| crystal | space group | method | shear elastic modulus [GPa] | Young modulus [GPa] | Poisson's ratio ν | density [g/cm³] | hydrostatic bulk modulus [GPa] | universal elastic anisotropy (A<sub>U</sub>) |
|---|---|---|---|---|---|---|---|---|
| hexagonal La<sub>7</sub>Ir<sub>3</sub> | P6<sub>3</sub>mc, #186 | r²SCAN | 16.1 | 43.7 | 0.36 | 8.70 | 50.2 | 0.16 |